First-principles data

MACE-MPA-0 (machine-learned potential) run on monoclinic LiAlO2 (#8) finished: E − E(I-42d ordering) = 102.6 meV/atom